DFT results

Within r2SCAN-D4//ωB97X-D3(BJ), an intermediate of the gas-phase reaction Al(CH3CH(CH3)O)(CH3)2 + Si(OH)3(Si(OH)3) → Al(CH3CH(CH3)O)(Si(OH)3)(CH3) + Si(OH)3(CH3) (singlet, whose only reacting bonds are the old Si-Si and the new Si-C; second reactant: a molecular model of an oxygen vacancy, which is an Si-Si bond; surface modeled: silica) (remark: not checked against measurements) is found to have a H − H(separated reactants) at 298 K of -124.9 kJ/mol.